DFT results

gaseous TaClBr, name: bromochlorotantalum; ωB97M-V//ωB97X-D3(BJ) (remark: a ground state's spin is unsure); tantalum 5d content of the orbital vacated by vertical electron removal 97 %; hole-orbital RMS radius (vertical ionisation) 1.3 angstrom
gaseous TaHF3, name: trifluorohydridotantalum; ωB97M-V//ωB97X-D3(BJ); tantalum 5d content of the orbital vacated by vertical electron removal 74 %; fluorine 2p content of the orbital vacated by vertical electron removal 10 %; tantalum 6s content of the orbital vacated by vertical electron removal 10 %; hole-orbital weight outside the occupied free-atom shells (vertical ionization) 5 %; hole-orbital RMS radius (vertical ionisation) 1.4 angstrom
gaseous TaCl2(OMe), name: dichloro(methoxo)tantalum; ωB97M-V//ωB97X-D3(BJ) (remark: spin-contaminated); tantalum 5d content of the orbital vacated by vertical electron removal 67 %; tantalum 6s content of the orbital vacated by vertical electron removal 29 %; hole-orbital RMS radius (vertical ionisation) 1.5 angstrom
gaseous TaCl3(OMe), name: trichloro(methoxo)tantalum; ωB97M-V//ωB97X-D3(BJ); tantalum 5d content of the orbital vacated by vertical electron removal 65 %; chlorine 3p content of the orbital vacated by vertical electron removal 19 %; tantalum 6s content of the orbital vacated by vertical electron removal 8 %; hole-orbital weight outside the occupied free-atom shells (vertical ionization) 6 %; hole-orbital RMS radius (vertical ionisation) 1.6 angstrom
gaseous Ta(NtBu)F2, name: (tert-butylimido)difluorotantalum; ωB97M-V//ωB97X-D3(BJ); tantalum 5d content of the orbital vacated by vertical electron removal 61 %; tantalum 6s content of the orbital vacated by vertical electron removal 35 %; hole-orbital RMS radius (vertical ionisation) 1.5 angstrom
gaseous TaCl2I, name: dichloroiodotantalum; ωB97M-V//ωB97X-D3(BJ) (remark: a ground state's spin is unsure); tantalum 5d content of the orbital vacated by vertical electron removal 73 %; iodine 5p content of the orbital vacated by vertical electron removal 18 %; chlorine 3p content of the orbital vacated by vertical electron removal 5 %; hole-orbital RMS radius (vertical ionisation) 1.7 angstrom
gaseous TaMe4, name: tetramethyltantalum; ωB97M-V//ωB97X-D3(BJ) (remark: a structure keeps a stray imaginary mode); tantalum 5d content of the orbital vacated by vertical electron removal 85 %; hydrogen 1s content of the orbital vacated by vertical electron removal 10 %; hole-orbital RMS radius (vertical ionisation) 1.5 angstrom
gaseous TaI, name: tantalum monoiodide; ωB97M-V//ωB97X-D3(BJ) (remark: a ground state's spin is unsure); tantalum 5d content of the orbital vacated by vertical electron removal 82 %; iodine 5p content of the orbital vacated by vertical electron removal 12 %; hole-orbital weight outside the occupied free-atom shells (vertical ionization) 6 %; hole-orbital RMS radius (vertical ionisation) 1.6 angstrom